Computed values

crystal	symmetry	theory	result
tetragonal Bi<sub>2</sub>Eu<sub>2</sub>KCs	P4mm, No. 99	r2SCAN+rVV10	absolute local spin moment on Eu including SOC 6.91 μ_B; total spin mag. moment incl. SO coupling 13.98 μB per formula unit
tetragonal Ir<sub>2</sub>AgF<sub>11</sub>	I4/mcm, No. 140	r2SCAN	absolute local spin moment on Ir including SOC 0.71 μ_B
orthorhombic AmZnLaRaO<sub>5</sub>	Fmmm, No. 69	r2SCAN	absolute local spin moment on Am including SOC 5.19 μ_B; total spin mag. moment incl. SO coupling 5.83 μB per formula unit
monoclinic Cr<sub>2</sub>MnNa<sub>3</sub>Te<sub>6</sub>	C2/m, No. 12	r2SCAN+rVV10	absolute local spin moment on Mn including SOC 4.22 μ_B; absolute local spin moment on Cr including SOC 3.22 μ_B; total spin mag. moment incl. SO coupling 10.19 μB per formula unit
tetragonal triuranium disilicide	P4/mbm, No. 127	r2SCAN	absolute local spin moment on U including SOC 1.91 μ_B
tetragonal AlVHf<sub>2</sub>	P4/mmm, No. 123	r2SCAN	absolute local spin moment on V including SOC 1.81 μ_B; total spin mag. moment incl. SO coupling 1.84 μB per formula unit
rhombohedral PuCo<sub>2</sub>CsBr<sub>8</sub>	R-3, No. 148	r2SCAN+U+rVV10	absolute local spin moment on Co including SOC 2.57 μ_B; absolute local spin moment on Pu including SOC 4.64 μ_B
orthorhombic HgGdCsS<sub>3</sub>	Cmcm, No. 63	r2SCAN+rVV10	absolute local spin moment on Gd including SOC 6.94 μ_B
monoclinic PtNi<sub>6</sub>	C2/m, No. 12	r2SCAN	absolute local spin moment on Ni including SOC 0.84 μ_B; absolute local spin moment on Pt including SOC 0.30 μ_B; total spin mag. moment incl. SO coupling 4.89 μB per formula unit
trigonal MnTlKF<sub>6</sub>	P-31c, No. 163	r2SCAN+U	absolute local spin moment on Mn including SOC 4.27 μ_B; total spin mag. moment incl. SO coupling 5.00 μB per formula unit
trigonal CoLuI	P-3m1, No. 164	r2SCAN+rVV10	absolute local spin moment on Co including SOC 1.58 μ_B; total spin mag. moment incl. SO coupling 1.12 μB per formula unit
monoclinic UCs<sub>3</sub>Br<sub>6</sub>	P2<sub>1</sub>/c, No. 14	r2SCAN+U	absolute local spin moment on U including SOC 2.68 μ_B; total spin mag. moment incl. SO coupling 2.90 μB per formula unit
tetragonal CuPtFe<sub>2</sub>	I4/mmm, No. 139	r2SCAN	absolute local spin moment on Fe including SOC 3.12 μ_B; absolute local spin moment on Pt including SOC 0.39 μ_B; total spin mag. moment incl. SO coupling 6.51 μB per formula unit
hexagonal AlNi<sub>3</sub>Ta<sub>2</sub>	P6<sub>3</sub>/mmc, No. 194	r2SCAN	absolute local spin moment on Ta including SOC 0.43 μ_B; absolute local spin moment on Ni including SOC 0.39 μ_B; total spin mag. moment incl. SO coupling 2.28 μB per formula unit
BSCCO-2212 (Bi-2212)	Ccc2, No. 37	r2SCAN+rVV10	absolute local spin moment on Cu including SOC 0.46 μ_B
orthorhombic Mn<sub>4</sub>La<sub>2</sub>Ra<sub>2</sub>O<sub>11</sub>	Cmmm, No. 65	r2SCAN+U	absolute local spin moment on Mn including SOC 3.31 μ_B
MgMn2Au9	P4/mmm	r2SCAN	absolute local spin moment on Mn including SOC 4.39 μ_B
Na3PuTi2Te6	C2/m	r2SCAN+rVV10	absolute local spin moment on Pu including SOC 4.71 μ_B; absolute local spin moment on Ti including SOC 1.01 μ_B; total spin mag. moment incl. SO coupling 6.87 μB per formula unit
hexagonal Sn<sub>6</sub>Co<sub>6</sub>Zr	P6/mmm, No. 191	r2SCAN	absolute local spin moment on Zr including SOC 0.48 μ_B; absolute local spin moment on Co including SOC 1.42 μ_B
NpO(PO4)	Pnma	r2SCAN	absolute local spin moment on Np including SOC 1.67 μ_B
cubic ZnNiCoHf	F-43m, No. 216	r2SCAN	absolute local spin moment on Co including SOC 1.39 μ_B; absolute local spin moment on Ni including SOC 0.22 μ_B
trigonal RhPtBaO<sub>6</sub>	P312, No. 149	r2SCAN	absolute local spin moment on Pt including SOC 0.25 μ_B; absolute local spin moment on Rh including SOC 0.86 μ_B; absolute local spin moment on O including SOC 0.20 μ_B
Ac3Cu2MnO9	P-3m1	r2SCAN+U	absolute local spin moment on Cu including SOC 0.75 μ_B; absolute local spin moment on Mn including SOC 2.69 μ_B
rhombohedral UCaAs<sub>2</sub>	R-3m, No. 166	r2SCAN+rVV10	absolute local spin moment on U including SOC 1.94 μ_B